Calculated properties

Mg<sub>2</sub>CdZn<sub>2</sub>Se<sub>5</sub> (space group Imm2, no. 44) was studied in HSEsol, where its calculated least direct gap equals 2.36 eV, its calculated band gap with spin-orbit coupling equals 2.28 eV, its density equals 4.60 g/cm³ and its energy above competing phases equals 22 meV/atom.